First-principles data

Q: What does r²SCAN give for AuCuSn₂ [P6̄m2, no. 187]?
A: The lowest zone-center optical phonon frequency (negative if imaginary) is 47.18 cm⁻¹.

Q: What does r2SCAN+rVV10 give for LaBiO2I2 [P4mm]?
A: The lowest zone-center optical phonon frequency (negative if imaginary) is 24.09 cm⁻¹.

Task: estimate the LDA result for In2SeS [C2/m].
Answer: lowest zone-center optical phonon frequency (negative if imaginary) 40.99 cm⁻¹

Task: estimate the PBE result for Ta₂CSe [P6̄m2, no. 187].
Answer: lowest zone-center optical phonon frequency (negative if imaginary) 133.5 cm⁻¹

Q: What does PET-MAD-S 1.6 (machine-learned potential) give for HfNF [P1̄, no. 2]?
A: The lowest zone-center optical phonon frequency (negative if imaginary) is 108.7 cm⁻¹.

Task: estimate the PET-OMAD-S (machine-learned potential) result for TaNbN [P3m1].
Answer: lowest zone-center optical phonon frequency (negative if imaginary) 102.5 cm⁻¹

Q: What does PBE give for Cu₃In₂AlO₆ [C2/m, no. 12]?
A: The lowest zone-center optical phonon frequency (negative if imaginary) is 70.46 cm⁻¹.

Q: What does PET-MAD-S 1.6+D3(BJ) (machine-learned potential) give for Cd2HgSTe2 [Imm2]?
A: The lowest zone-center optical phonon frequency (negative if imaginary) is 10.68 cm⁻¹.